Computed values

When MnSc2VO6 (R3) is calculated with DFT (r2SCAN), the formation enthalpy is -3.08 eV per atom.